Calculated properties

| compound | system | functional | remark | result |
|---|---|---|---|---|
| amorphous InGaZnO4 of low density (5.53 g/cm³) | Zn atom (bonded to 4 O at 1.91 to 2.09 Å), defect-free, quenched sample 2 | r2SCAN | such values missed their lab check; a learned potential made the glass | electric quadrupole interaction constant C_Q(⁶⁷Zn) 24.0 MHz; quadrupolar asymmetry 0.42 |
| amorphous In-Ga-Zn oxide (In:Ga:Zn = 1:3:2) | Zn atom (bonded to 4 O at 1.90 to 2.17 Å), defect-free, quenched sample 3 | r2SCAN | such values missed their lab check; a learned potential made the glass; the sign means little, as η is near 1 | electric quadrupole interaction constant C_Q(⁶⁷Zn) 23.4 MHz; quadrupolar asymmetry 1 |
| amorphous In-Zn oxide (In:Zn = 1:2) | Zn atom (bonded to 4 O; to 5 O without the defect; 3.51 Å from the defect) at an O vacancy holding one H (charge +1; as H on metal; the missing O was bonded to 2 In and 2 Zn; nearest metals Zn at 1.9 Å, In at 2.1 Å, In at 2.3 Å, Zn at 2.9 Å and Zn at 3.5 Å) | r2SCAN | such values missed their lab check; a learned potential made the glass | electric quadrupole interaction constant C_Q(⁶⁷Zn) -17.5 MHz; quadrupolar asymmetry 0.21 |
| amorphous Ga-Zn-O with Ga:Zn = 1:1 | Zn atom (bonded to 3 O and 1 H; to 4 O without the defect; 1.73 Å from the defect) at an O vacancy holding one H (charge -1; as H on metal; the missing O was bonded to 1 Ga and 3 Zn; nearest metals Ga at 1.5 Å, Zn at 1.7 Å, Zn at 1.8 Å, Zn at 2.0 Å and Ga at 3.3 Å) | r2SCAN | such values missed their lab check; a learned potential made the glass; metals trap two of the electrons, and in HSE06 such forms are almost never as stable as charge +1 | electric quadrupole interaction constant C_Q(⁶⁷Zn) -11.0 MHz; quadrupolar asymmetry 0.63 |
| amorphous In-Zn-O with In:Zn = 1:5 | Zn atom (neighbours O at 1.98, 2.01 and 2.02 Å; H at 1.69 Å; nearest metal Zn at 2.79 Å; 1.68 Å from the defect) at an O vacancy holding one H (charge -1; as H on metal; the missing O was bonded to 4 Zn; nearest metals Zn at 1.8 Å, Zn at 1.9 Å, Zn at 2.1 Å, Zn at 2.7 Å and Zn at 3.1 Å) | r2SCAN | such values missed their lab check; a learned potential made the glass; it may ionize in a larger cell; metals trap two of the electrons, and in HSE06 such forms are almost never as stable as charge +1 | electric quadrupole interaction constant C_Q(⁶⁷Zn) 13.6 MHz; quadrupolar asymmetry 0.34 |
| amorphous In-Zn-O with In:Zn = 1:3 | Zn atom (bonded to 4 O at 1.93 to 1.98 Å) (the higher in coupling of 2 such), pristine structure from quench run 2 | r2SCAN | such values missed their lab check; a learned potential made the glass | electric quadrupole interaction constant C_Q(⁶⁷Zn) 8.1 MHz; quadrupolar asymmetry 0.39 |
| amorphous In-Ga-Zn oxide (In:Ga:Zn = 1:1:4) | Zn atom (bonded to 4 O at 1.94 to 2.13 Å), defect-free, quenched sample 1 | r2SCAN | such values missed their lab check; a learned potential made the glass | electric quadrupole interaction constant C_Q(⁶⁷Zn) 17.9 MHz; quadrupolar asymmetry 0.38 |
| In-Ga-Zn oxide (amorphous, 2:1:1 metal atomic ratio) | Zn atom (bonded to 3 O; 3.89 Å from the defect) at an O vacancy (charge 0; the missing O was bonded to 1 In, 1 Ga and 1 Zn; nearest metals Ga at 1.5 Å, In at 1.9 Å, Zn at 2.5 Å, Ga at 3.4 Å and Zn at 3.5 Å) | HSE06 on r2SCAN geometries | such values missed their lab check; a learned potential made the glass | electric quadrupole interaction constant C_Q(⁶⁷Zn) 52.2 MHz |